Calculated properties

At the r2SCAN level, a (11-20)-oriented Cu2BaSe2 surface (P-3m1) (t_film = 4.2 Å) shows a surface energy γ of 0.27 J/m2. At the LDA level, a (11-20)-oriented TlKI2 surface (R-3m) (t_film = 7.4 Å) shows a surface energy γ of 0.25 J/m2. According to r2SCAN, a (100)-oriented Co2Fe8Si surface (C2/m) (t_film = 13.7 Å) has a surface energy γ of 2.86 J/m2. According to LDA, a (010)-oriented Al2Ca3Si2 surface (Immm) (t_film = 4.5 Å) (remark: doubtful: it includes the strain energy of another functional's geometry) has a surface energy γ of 0.95 J/m2.